First-principles data

At the DFT (PBEsol) level, Ga substituting for Mg in NaMgF3 in Cmcm (16.7% Ga) shows a net spin magnetisation per cell of 0.926 μ_B and a maximum local spin moment of 0.351 μ_B. At the HSE06 hybrid DFT level, Pb replacing Ga (Pb$_{Ga}$) in InGaS$_3$ in R3c (site fraction 1/8) shows a net spin magnetisation per cell of 1 μ_B and a maximum local spin moment of 0.093 μ_B.